| Compound | Space group | Case | Theory | Calculated band gap [eV] | expt. |
|---|---|---|---|---|---|
| rhombohedral cesium hexafluoroarsenate | R-3m | - | HSE06@PBE | 7.57 | - |
| cubic MgTiRhGa | F-43m | - | PBEsol | 0.81 | - |
| tetragonal Ti2RhPt | P4/mmm | - | r2SCAN+SOC | 0.00 | - |
| rutile hafnium oxide | - | at 2.5 GPa | HSE06 | 5.69 | HfO2 (phase not stated): band gap = 6.0 eV (gate dielectric) |
| AlB2N3 | I-4m2 | +0.75% biaxial strain in the (110) plane | HSE06 | 4.45 | - |
| rhombohedral CaSrBiAsO6 | R3 | - | r2SCAN | 2.64 | - |
| tetragonal SrCd2Sn2 | I4/mmm | in the SrCd2Ge2 lattice | LDA | 0.00 | - |
| triclinic Na2La4Ta2S11O | P1 | at 3 GPa | HSE06 | 2.16 | - |